Relaxed structures from a DFT study of these cases:
- an O vacancy with added N near the interface of amorphous Al2O3 on β-Ga2O3(-201)
- an O vacancy near the interface of amorphous Al2O3 on β-Ga2O3(-201)

They can include metastable forms and reference structures, such as a clean host or a free molecule. Learned potentials proposed many of the starting structures, and made any amorphous part.

A periodic cell (Al48Ga60NO161, charge +3), relaxed in r2SCAN:
270
Lattice="10.5862 0 0 0.3246 10.5813 0 0 0 25.3893" pbc="T T T"
Al 0.616 9.93 0.069
Ga 3.631 6.627 0.234
Ga 5.883 8.579 0.202
Ga 9.938 2.332 0.326
Ga 1.677 4.266 0.456
Ga 8.492 10.283 0.483
O 5.415 6.859 0.791
O 8.289 2.979 0.87
O 3.341 4.86 0.891
O 6.227 1.409 0.993
O 9.655 0.519 1.125
O 0.933 2.73 1.139
O 0.404 5.556 1.107
O 7.571 8.897 1.102
O 4.757 9.894 1.115
O 8.416 6.01 1.215
O 3.734 1.931 1.297
O 6.074 4.074 1.271
O 2.586 7.71 1.272
O 10.489 8.554 1.325
O 1.87 10.445 1.335
Ga 6.359 5.865 2.119
Ga 4.254 3.768 2.182
Ga 3.206 9.242 2.211
Ga 2.029 1.614 2.291
Ga 1.057 7.212 2.272
Ga 8.65 8.001 2.36
Ga 4.934 0.686 2.471
Ga 7.209 2.944 2.5
Ga 9.387 5.148 2.642
Ga 10.854 10.097 2.677
O 2.714 3.196 3.236
O 4.895 5.274 3.239
O 7.082 7.295 3.221
O 3.255 0.344 3.338
O 5.498 2.43 3.286
O 7.699 4.595 3.349
O 9.892 6.821 3.345
O 8.305 1.748 3.45
O 2.042 6.019 3.431
O 4.286 8.134 3.413
O 1.488 8.829 3.434
O 9.209 9.518 3.412
O 0.571 1.095 3.474
O 10.47 3.903 3.452
O 6.448 10.197 3.459
Ga 3.737 6.48 4.044
Ga 1.599 4.36 4.102
Ga 5.954 8.507 4.087
Ga 7.733 0.137 4.178
Ga 9.946 2.267 4.162
Ga 3.177 0.506 5.226
Ga 5.353 2.633 5.201
Ga 7.54 4.762 5.258
Ga 9.755 6.9 5.283
Ga 1.379 8.954 5.305
O 4.905 0.927 5.675
O 7.078 3.044 5.67
O 9.279 5.177 5.662
O 0.88 7.261 5.746
O 3.082 9.395 5.747
O 4.204 3.837 5.92
O 1.453 4.475 5.938
O 6.392 5.973 5.935
O 3.647 6.596 5.909
O 8.57 8.092 5.942
O 5.848 8.711 5.927
O 7.671 0.28 5.991
O 2.031 1.717 5.954
O 9.839 2.391 5.979
O 10.767 10.174 5.959
Ga 0.484 1.134 7.006
Ga 8.083 2.033 7.032
Ga 2.662 3.246 6.989
Ga 10.278 4.137 7.013
Ga 4.841 5.372 6.967
Ga 1.896 6.23 7.014
Ga 7.031 7.498 7.003
Ga 4.084 8.35 7.005
Ga 9.217 9.609 7.021
Ga 6.239 10.49 7.011
O 9.305 0.783 8.002
O 6.522 1.462 7.986
O 0.896 2.893 7.994
O 8.697 3.592 7.972
O 3.093 5.003 7.991
O 0.318 5.67 7.986
O 5.277 7.119 7.99
O 2.515 7.78 7.98
O 7.453 9.244 7.999
O 4.697 9.904 7.98
O 1.54 0.047 8.19
O 3.722 2.174 8.177
O 5.898 4.304 8.179
O 8.096 6.411 8.182
O 10.274 8.509 8.191
Ga 3.22 0.51 8.788
Ga 5.384 2.65 8.807
Ga 7.562 4.768 8.824
Ga 9.768 6.853 8.825
Ga 1.369 8.962 8.801
Ga 9.201 0.905 9.882
Ga 0.792 3.036 9.874
Ga 2.985 5.141 9.882
Ga 5.178 7.247 9.876
Ga 7.353 9.36 9.882
O 0.322 1.34 10.393
O 2.503 3.447 10.388
O 4.688 5.566 10.417
O 6.882 7.667 10.408
O 9.057 9.793 10.4
O 3.121 0.639 10.63
O 8.037 2.119 10.609
O 10.211 4.244 10.607
O 1.823 6.341 10.639
O 4.004 8.444 10.601
O 1.255 9.091 10.641
O 6.185 10.577 10.595
O 5.295 2.772 10.653
O 7.472 4.894 10.672
O 9.667 6.988 10.668
Ga 1.358 0.278 11.645
Ga 6.487 1.528 11.641
Ga 4.645 9.983 11.624
Ga 3.537 2.407 11.675
Ga 8.672 3.657 11.655
Ga 5.703 4.527 11.72
Ga 0.264 5.762 11.684
Ga 7.895 6.627 11.73
Ga 2.459 7.868 11.658
Ga 10.091 8.735 11.681
O 1.99 1.807 12.642
O 10.71 10.286 12.633
O 4.745 1.169 12.707
O 6.939 3.292 12.727
O 4.132 3.954 12.662
O 6.326 6.066 12.706
O 8.532 8.173 12.664
O 2.89 9.608 12.661
O 7.529 0.447 12.822
O 9.722 2.58 12.821
O 1.309 4.675 12.834
O 9.125 5.402 12.773
O 0.697 7.527 12.772
O 5.689 8.908 12.818
O 3.472 6.839 12.927
Ga 9.223 0.906 13.347
Ga 0.827 3.004 13.387
Ga 7.369 9.354 13.403
Ga 2.972 5.15 13.452
Ga 5.161 7.274 13.463
Al 2.819 9.728 14.429
Al 4.694 1.209 14.51
Al 6.901 3.372 14.523
Al 9.157 5.475 14.601
Al 0.587 7.63 14.586
O 4.477 10.152 14.946
O 6.324 1.753 15.005
O 1.317 0.236 15.141
O 8.553 3.852 15.096
O 0.209 5.963 15.109
O 2.197 8.223 15.139
O 9.099 0.987 15.186
O 0.758 2.913 15.216
O 5.679 4.519 15.198
O 7.284 9.487 15.245
O 3.552 2.311 15.34
O 2.896 5.044 15.258
O 8.031 6.666 15.308
O 5.347 7.372 15.308
O 10.011 8.745 15.378
Al 6.445 6.059 15.894
Al 1.891 1.714 15.979
Al 7.337 0.649 16.092
Al 4.083 3.895 16.083
Al 9.671 2.711 16.21
Al 5.586 9.05 16.156
Al 10.519 10.341 16.155
Al 1.381 5.147 16.425
Al 8.482 8.287 16.392
Al 2.386 8.294 16.933
O 5.697 0.123 17.08
O 0.135 1.357 17.12
O 8.01 2.2 17.138
O 10.498 4.168 17.175
O 8.764 10.183 17.221
O 1.54 6.774 17.336
O 6.78 8.077 17.324
O 3.983 9.049 17.266
O 2.67 4.184 17.431
O 6.934 5.242 17.379
O 1.069 9.422 17.439
O 2.65 1.039 17.52
O 5.114 3.51 17.672
O 9.325 7.188 17.689
Al 4.137 0.157 17.906
Al 6.992 3.42 18.081
Al 1.139 0.397 18.224
Al 8.2 5.961 18.336
Al 0.344 7.419 18.622
Al 7.83 0.616 18.75
Al 3.841 4.161 18.706
Al 10.225 4.13 18.894
O 8.477 4.287 18.991
Al 6.663 8.313 19.077
O 6.656 1.963 19.209
O 10.733 5.759 19.548
O 2.162 7.928 19.622
O 4.391 0.502 19.67
O 4.228 5.604 19.656
O 7.475 6.822 19.713
O 4.979 8.405 19.72
O 7.576 9.677 19.691
O 1.208 0.184 19.906
O 9.158 0.692 19.896
O 0.462 2.901 19.868
O 10.348 8.573 19.883
O 3.524 3.006 20.021
Al 3.674 7.223 20.074
Al 5.23 2.136 20.261
Al 9.101 9.579 20.743
Al 10.591 1.291 20.794
Al 1.959 3.11 20.794
Al 1.295 9.099 20.785
Al 4.424 9.764 20.776
O 5.868 3.798 21.002
Al 5.068 5.374 21.33
Al 0.353 5.842 21.282
Al 8.003 6.484 21.361
O 1.669 4.672 21.687
O 4.153 6.953 21.779
O 2.938 9.476 21.766
O 1.577 1.846 21.922
O 9.267 5.238 21.865
O 8.662 8.036 21.883
O 10.691 10.196 21.853
O 5.422 1.568 21.985
O 0.923 7.333 22.007
O 5.534 9.419 22.129
O 6.46 6.282 22.151
O 9.508 2.17 22.307
O 8.213 10.541 22.391
Al 6.217 0.163 22.624
Al 5.615 3.225 22.753
O 4.304 4.508 22.753
Al 5.509 7.71 22.816
Al 8.947 3.738 22.893
Al 9.457 0.51 23.058
Al 2.659 4.781 23.168
O 7.271 3.59 23.546
Al 3.155 9.454 23.538
Al 1.724 1.772 23.633
Al 8.639 8.279 23.611
Al 0.999 7.39 23.727
O 6.921 8.134 24.025
O 3.038 0.599 24.109
O 2.065 3.429 24.171
O 2.21 6.149 24.24
O 9.869 7.043 24.25
O 4.316 8.214 24.214
O 0.195 1.083 24.35
O 1.578 8.976 24.252
O 5.13 2.684 24.431
O 9.516 9.699 24.375
O 5.884 0.22 24.466
O 9.807 4.107 24.461
N 6.918 0.96 25.186
Al 4.367 1.254 25.153
Al 6.712 3.088 25.218
Al 9.614 5.663 25.323

A periodic cell (Al48Ga60NO161, charge +1), relaxed in r2SCAN:
270
Lattice="10.5862 0 0 0.3246 10.5813 0 0 0 25.3893" pbc="T T T"
Ga 5.926 8.69 0.106
Al 0.519 9.934 0.065
Ga 3.67 6.648 0.216
Ga 8.271 10.556 0.353
Ga 9.791 2.299 0.458
Ga 1.687 4.23 0.461
O 3.388 4.835 0.818
O 5.437 6.947 0.785
O 7.578 9.038 1.032
O 0.986 2.64 1.06
O 0.424 5.532 1.08
O 4.756 9.955 1.142
O 9.633 0.42 1.182
O 7.025 1.552 1.157
O 6.223 4.091 1.155
O 8.397 6.187 1.213
O 3.966 1.903 1.259
O 2.609 7.687 1.284
O 10.5 8.486 1.322
O 1.877 10.43 1.326
O 8.955 3.509 1.601
Ga 4.345 3.775 2.109
Ga 6.457 5.939 2.064
Ga 8.689 8.014 2.203
Ga 3.201 9.252 2.182
Ga 2.026 1.6 2.265
Ga 1.055 7.177 2.258
Ga 4.93 0.76 2.515
Ga 7.354 2.984 2.491
Ga 9.426 5.015 2.603
Ga 10.831 10.093 2.664
O 4.942 5.314 3.142
O 2.778 3.199 3.159
O 7.116 7.393 3.184
O 3.255 0.392 3.345
O 5.565 2.499 3.275
O 9.92 6.748 3.307
O 7.651 4.704 3.403
O 2.102 6.026 3.435
O 4.297 8.197 3.426
O 1.495 8.832 3.422
O 0.601 1.081 3.49
O 9.232 9.456 3.453
O 6.464 10.283 3.463
O 8.342 1.794 3.619
O 10.58 3.954 3.651
Ga 3.8 6.509 3.99
Ga 5.99 8.568 4.037
Ga 1.717 4.361 4.12
Ga 7.794 0.135 4.159
Ga 10.02 2.293 4.184
Ga 3.183 0.537 5.218
Ga 5.394 2.664 5.171
Ga 9.767 6.899 5.191
Ga 7.558 4.795 5.257
Ga 1.388 8.964 5.273
O 4.91 0.97 5.68
O 7.08 3.094 5.747
O 9.274 5.216 5.747
O 0.873 7.283 5.755
O 3.078 9.433 5.76
O 4.23 3.853 5.915
O 3.679 6.62 5.883
O 5.87 8.741 5.905
O 7.686 0.274 5.996
O 2.048 1.745 5.971
O 9.873 2.403 6.024
O 1.521 4.506 5.97
O 6.404 5.995 5.958
O 8.608 8.076 5.96
O 10.794 10.183 5.98
Ga 0.499 1.149 7.012
Ga 8.109 2.042 7.026
Ga 2.691 3.269 6.998
Ga 10.296 4.152 7.016
Ga 4.859 5.392 6.956
Ga 1.912 6.242 6.987
Ga 7.055 7.512 6.984
Ga 4.106 8.363 6.966
Ga 9.236 9.606 7
Ga 6.262 10.501 6.98
O 9.317 0.783 8.012
O 6.548 1.459 8.002
O 0.924 2.91 8.011
O 8.729 3.585 8.021
O 3.129 5.029 7.998
O 0.357 5.672 8.018
O 5.287 7.145 7.987
O 2.537 7.79 7.972
O 7.463 9.245 7.997
O 4.717 9.917 7.971
O 1.552 0.069 8.212
O 3.737 2.195 8.196
O 5.902 4.328 8.204
O 8.094 6.433 8.215
O 10.281 8.53 8.214
Ga 3.243 0.519 8.776
Ga 5.411 2.658 8.797
Ga 7.58 4.776 8.817
Ga 9.784 6.861 8.806
Ga 1.387 8.97 8.783
Ga 9.2 0.915 9.874
Ga 0.794 3.049 9.873
Ga 2.991 5.156 9.873
Ga 5.178 7.262 9.857
Ga 7.352 9.37 9.864
O 0.314 1.357 10.408
O 2.502 3.469 10.402
O 4.685 5.591 10.435
O 6.872 7.688 10.425
O 9.046 9.809 10.415
O 5.861 0.001 10.6
O 3.123 0.647 10.627
O 8.039 2.121 10.625
O 10.215 4.247 10.626
O 4.005 8.452 10.606
O 1.257 9.097 10.636
O 5.298 2.78 10.654
O 7.473 4.9 10.676
O 1.828 6.346 10.652
O 9.67 6.995 10.664
Ga 1.355 0.283 11.635
Ga 6.484 1.534 11.642
Ga 4.644 9.991 11.621
Ga 3.535 2.415 11.668
Ga 8.67 3.662 11.658
Ga 5.703 4.533 11.713
Ga 0.263 5.77 11.683
Ga 7.894 6.634 11.716
Ga 2.458 7.877 11.656
Ga 10.088 8.738 11.668
O 1.988 1.813 12.642
O 10.708 10.287 12.632
O 4.735 1.172 12.707
O 6.931 3.296 12.731
O 4.131 3.961 12.665
O 6.328 6.069 12.709
O 8.533 8.175 12.668
O 2.879 9.613 12.661
O 7.521 0.451 12.828
O 9.716 2.584 12.83
O 1.304 4.682 12.845
O 9.119 5.412 12.77
O 0.688 7.533 12.775
O 5.683 8.916 12.822
O 3.463 6.848 12.935
Ga 9.219 0.905 13.344
Ga 0.823 3.008 13.39
Ga 7.368 9.355 13.404
Ga 2.97 5.156 13.454
Ga 5.159 7.276 13.454
Al 2.791 9.729 14.43
Al 4.669 1.205 14.509
Al 6.882 3.372 14.528
Al 9.135 5.483 14.592
Al 0.561 7.632 14.588
O 4.45 10.147 14.935
O 6.297 1.751 14.995
O 1.293 0.244 15.137
O 8.539 3.862 15.075
O 0.186 5.963 15.107
O 2.165 8.227 15.143
O 9.084 0.98 15.182
O 0.739 2.924 15.221
O 5.659 4.518 15.2
O 7.266 9.484 15.245
O 3.525 2.305 15.339
O 2.881 5.049 15.262
O 8.008 6.667 15.305
O 5.329 7.367 15.299
O 9.986 8.746 15.385
Al 6.424 6.06 15.903
Al 1.861 1.717 15.994
Al 7.309 0.661 16.101
Al 4.059 3.889 16.086
Al 5.563 9.043 16.146
Al 9.637 2.721 16.208
Al 10.5 10.345 16.158
Al 1.35 5.136 16.428
Al 8.457 8.28 16.402
Al 2.345 8.289 16.943
O 5.652 0.113 17.055
O 0.109 1.364 17.12
O 7.973 2.236 17.075
O 10.461 4.167 17.182
O 3.95 9.031 17.246
O 8.726 10.189 17.226
O 1.506 6.764 17.333
O 6.747 8.064 17.318
O 2.629 4.143 17.415
O 6.915 5.23 17.377
O 1.042 9.436 17.436
O 2.614 1.025 17.525
O 5.079 3.495 17.664
O 9.303 7.174 17.684
Al 4.094 0.124 17.891
Al 6.959 3.391 18.08
Al 1.095 0.405 18.251
Al 8.193 5.93 18.337
Al 3.785 4.092 18.712
Al 0.317 7.4 18.653
Al 7.787 0.533 18.79
Al 10.194 4.098 18.91
O 8.443 4.248 18.986
Al 6.617 8.257 19.085
O 6.615 1.895 19.158
O 10.694 5.736 19.546
O 4.356 0.425 19.645
O 4.146 5.547 19.643
O 2.101 7.898 19.611
O 7.466 6.791 19.7
O 4.92 8.327 19.696
O 7.536 9.617 19.688
O 1.161 0.168 19.927
O 9.117 0.666 19.904
O 0.419 2.867 19.878
O 10.298 8.562 19.894
O 3.447 2.914 19.992
Al 3.603 7.167 20.087
Al 5.189 2.034 20.235
Al 10.529 1.263 20.849
Al 1.911 3.062 20.822
Al 1.242 9.08 20.81
Al 9.041 9.556 20.811
Al 4.415 9.698 20.779
O 5.765 3.702 20.918
Al 5.007 5.296 21.307
Al 0.314 5.821 21.291
Al 7.968 6.463 21.364
O 1.638 4.652 21.67
O 9.231 5.215 21.829
O 4.078 6.864 21.781
O 2.913 9.43 21.756
O 5.395 1.445 21.949
O 8.642 7.996 21.9
O 10.633 10.183 21.874
O 1.516 1.819 21.961
O 0.894 7.315 22.004
O 6.392 6.223 22.061
O 5.55 9.306 22.067
O 9.435 2.155 22.314
O 8.159 10.504 22.351
Al 6.162 0.051 22.745
Al 5.544 3.111 22.675
O 4.255 4.404 22.725
Al 5.471 7.635 22.805
Al 8.867 3.735 22.887
Al 9.379 0.498 23.112
Al 2.625 4.762 23.163
O 7.131 3.727 23.388
Al 3.093 9.417 23.544
Al 8.612 8.233 23.647
Al 1.672 1.733 23.692
Al 0.972 7.359 23.738
O 6.903 7.965 23.982
O 3 0.545 24.114
O 2.01 3.422 24.15
O 2.205 6.138 24.217
O 9.857 7.012 24.249
O 4.265 8.172 24.184
O 1.52 8.948 24.261
O 0.164 1.006 24.352
O 5.161 2.486 24.372
O 9.421 9.69 24.385
O 9.641 4.129 24.454
O 6.138 10.511 24.499
Al 6.632 3.169 25.039
Al 4.455 0.995 25.119
N 7.917 1.839 25.201
Al 9.571 5.65 25.354

A periodic cell (Al48Ga60NO161, charge +1, net moment 2 μB), relaxed in r2SCAN:
270
Lattice="10.5862 0 0 0.3246 10.5813 0 0 0 25.3893" pbc="T T T"
Al 0.442 9.953 -0.002
Ga 5.938 8.661 0.135
Ga 3.657 6.654 0.236
Ga 9.836 2.323 0.315
Ga 7.741 0.138 0.362
Ga 1.675 4.235 0.45
O 3.365 4.853 0.817
O 5.426 6.933 0.792
O 7.58 9.07 1.016
O 9.526 0.496 1.102
O 0.952 2.669 1.055
O 0.401 5.53 1.081
O 4.741 9.96 1.091
O 3.854 1.913 1.243
O 6.182 4.03 1.179
O 8.377 6.156 1.172
O 6.615 1.442 1.273
O 2.587 7.707 1.277
O 10.466 8.514 1.301
O 1.81 10.441 1.302
O 8.809 3.434 1.448
Ga 6.437 5.894 2.05
Ga 4.316 3.77 2.107
Ga 2.045 1.611 2.223
Ga 1.023 7.198 2.25
Ga 8.669 8.036 2.183
Ga 3.185 9.285 2.174
Ga 5.04 0.805 2.437
Ga 7.261 2.917 2.503
Ga 9.363 4.97 2.514
Ga 10.813 10.12 2.601
O 2.73 3.22 3.15
O 4.914 5.319 3.137
O 7.101 7.377 3.156
O 3.289 0.389 3.297
O 5.484 2.538 3.342
O 9.883 6.734 3.266
O 7.639 4.662 3.377
O 2.061 6.042 3.429
O 4.272 8.196 3.412
O 1.471 8.847 3.398
O 9.235 9.469 3.431
O 0.589 1.086 3.457
O 6.436 10.262 3.506
O 8.309 1.776 3.601
O 10.512 3.942 3.584
Ga 3.767 6.51 3.971
Ga 5.968 8.546 4.024
Ga 1.648 4.372 4.081
Ga 7.774 0.112 4.157
Ga 9.993 2.276 4.153
Ga 9.751 6.891 5.144
Ga 3.187 0.527 5.161
Ga 5.372 2.656 5.206
Ga 7.552 4.779 5.23
Ga 1.375 8.964 5.243
O 4.89 0.963 5.715
O 9.262 5.215 5.732
O 0.85 7.287 5.741
O 3.063 9.436 5.748
O 7.071 3.087 5.756
O 4.217 3.854 5.94
O 1.491 4.498 5.942
O 6.4 5.977 5.95
O 3.661 6.616 5.873
O 8.601 8.068 5.945
O 5.856 8.719 5.903
O 7.681 0.266 5.997
O 2.054 1.727 5.955
O 9.867 2.397 6
O 10.787 10.177 5.974
Ga 4.848 5.392 6.949
Ga 4.095 8.36 6.948
Ga 0.501 1.141 6.983
Ga 8.105 2.033 7.018
Ga 2.677 3.26 6.975
Ga 10.289 4.15 6.992
Ga 1.898 6.243 6.963
Ga 7.05 7.499 6.963
Ga 9.232 9.596 6.985
Ga 6.252 10.489 6.978
O 9.318 0.781 8.004
O 6.546 1.449 8.008
O 0.92 2.905 7.995
O 8.732 3.577 8.017
O 3.109 5.03 7.989
O 0.35 5.666 8.008
O 5.279 7.133 7.98
O 2.528 7.786 7.962
O 7.461 9.235 7.992
O 4.714 9.898 7.981
O 1.541 0.073 8.215
O 3.723 2.198 8.205
O 5.893 4.329 8.211
O 8.085 6.432 8.216
O 10.27 8.531 8.22
Ga 3.239 0.514 8.759
Ga 5.405 2.653 8.787
Ga 7.578 4.768 8.804
Ga 9.779 6.855 8.792
Ga 1.383 8.969 8.771
Ga 5.186 7.252 9.844
Ga 9.211 0.909 9.859
Ga 0.802 3.043 9.853
Ga 2.994 5.152 9.856
Ga 7.364 9.361 9.853
O 0.319 1.359 10.415
O 2.502 3.47 10.408
O 4.685 5.587 10.44
O 6.874 7.685 10.432
O 9.052 9.809 10.423
O 3.133 0.64 10.622
O 8.055 2.111 10.633
O 10.229 4.238 10.629
O 4.019 8.44 10.613
O 1.27 9.093 10.633
O 6.202 10.57 10.607
O 5.307 2.774 10.652
O 7.483 4.894 10.673
O 1.84 6.34 10.657
O 9.678 6.99 10.661
Ga 1.371 0.278 11.625
Ga 6.496 1.526 11.632
Ga 4.657 9.982 11.611
Ga 3.546 2.41 11.655
Ga 8.681 3.657 11.65
Ga 5.714 4.528 11.705
Ga 0.275 5.763 11.674
Ga 7.907 6.628 11.71
Ga 2.472 7.871 11.651
Ga 10.102 8.733 11.661
O 2.006 1.804 12.647
O 10.728 10.28 12.637
O 4.75 1.17 12.704
O 6.947 3.296 12.735
O 4.148 3.95 12.671
O 6.344 6.061 12.715
O 8.548 8.169 12.672
O 2.901 9.612 12.666
O 7.528 0.452 12.842
O 9.723 2.588 12.842
O 9.135 5.41 12.775
O 0.706 7.532 12.775
O 5.688 8.917 12.84
O 1.311 4.683 12.854
O 3.476 6.847 12.946
Ga 9.233 0.901 13.328
Ga 0.838 3.003 13.381
Ga 2.984 5.149 13.446
Ga 7.38 9.349 13.397
Ga 5.175 7.268 13.456
Al 2.832 9.729 14.43
Al 4.696 1.215 14.496
Al 6.907 3.378 14.526
Al 9.165 5.483 14.593
Al 0.594 7.63 14.581
O 6.32 1.755 15.002
O 4.486 10.164 14.965
O 8.563 3.863 15.094
O 0.215 5.968 15.118
O 2.199 8.229 15.147
O 1.33 0.235 15.153
O 9.11 0.97 15.178
O 0.763 2.91 15.217
O 5.688 4.52 15.218
O 7.291 9.489 15.25
O 3.558 2.308 15.347
O 2.905 5.046 15.26
O 8.042 6.668 15.32
O 5.36 7.37 15.308
O 10.024 8.742 15.391
Al 6.456 6.065 15.916
Al 1.898 1.72 15.988
Al 7.362 0.66 16.062
Al 4.091 3.894 16.087
Al 10.547 10.342 16.144
Al 9.674 2.723 16.211
Al 5.602 9.041 16.159
Al 1.39 5.149 16.433
Al 8.495 8.27 16.406
Al 2.381 8.294 16.941
O 5.728 0.112 17.121
O 0.131 1.36 17.12
O 7.994 2.211 17.09
O 10.511 4.166 17.189
O 8.763 10.172 17.222
O 1.546 6.772 17.349
O 6.775 8.06 17.333
O 3.985 9.043 17.257
O 2.687 4.158 17.42
O 6.948 5.236 17.393
O 2.649 1.034 17.538
O 1.077 9.436 17.453
O 5.131 3.476 17.686
O 9.337 7.182 17.701
Al 4.134 0.132 17.909
Al 7.004 3.396 18.087
Al 1.127 0.419 18.245
Al 8.228 5.936 18.358
Al 7.716 0.479 18.709
Al 3.836 4.098 18.72
Al 0.351 7.422 18.67
Al 10.239 4.108 18.917
O 8.484 4.243 18.982
Al 6.625 8.242 19.103
O 6.664 1.89 19.209
O 10.707 5.757 19.56
O 2.08 7.901 19.645
O 4.375 0.432 19.666
O 4.175 5.549 19.66
O 7.491 6.79 19.722
O 4.922 8.324 19.708
O 7.558 9.611 19.693
O 9.13 0.737 19.844
O 1.078 0.184 19.927
O 0.478 2.884 19.876
O 10.268 8.614 19.904
O 3.497 2.929 20.004
Al 3.599 7.163 20.112
Al 5.214 2.056 20.292
Al 1.959 3.091 20.829
Al 4.422 9.698 20.797
Al 10.586 1.305 20.95
Al 1.211 9.082 20.873
Al 9.005 9.532 20.919
O 5.817 3.7 20.98
Al 5.023 5.281 21.341
Al 0.323 5.816 21.31
Al 7.974 6.46 21.397
O 1.671 4.67 21.679
O 9.239 5.221 21.837
O 4.081 6.853 21.798
O 2.901 9.441 21.752
O 1.586 1.821 21.948
O 8.623 8.003 21.944
O 10.574 10.239 21.885
O 5.378 1.456 21.985
O 0.869 7.345 21.994
O 6.399 6.213 22.084
O 5.55 9.299 22.083
O 9.495 2.202 22.191
O 8.134 10.565 22.259
Al 6.156 0.057 22.749
Al 5.589 3.108 22.777
O 4.285 4.393 22.765
Al 5.471 7.624 22.835
Al 8.906 3.724 22.908
Al 9.259 0.626 23.222
Al 2.65 4.753 23.189
O 7.203 3.645 23.496
Al 3.093 9.402 23.558
Al 1.752 1.704 23.686
Al 0.966 7.363 23.74
Al 8.609 8.233 23.711
O 6.896 7.936 24
O 3.067 0.517 24.093
O 2.058 3.396 24.151
O 2.185 6.133 24.209
O 9.859 7.013 24.245
O 4.258 8.154 24.184
O 1.515 8.943 24.249
O 0.264 0.975 24.307
O 5.237 2.413 24.421
O 9.776 4.164 24.403
O 9.396 9.691 24.361
O 6.208 10.488 24.505
N 8.265 1.724 24.629
Al 4.475 0.953 25.168
Al 6.761 2.873 25.211
Al 9.579 5.65 25.329
